First-principles data

Within HSE06, Sn-site Mg (Mg_{Sn}) in Ti2Sn (space group P63/mmc, hexagonal) (1/12 substitution) is found to have a N(E) within ~0.4 eV of EF of 0.483 states/eV per atom.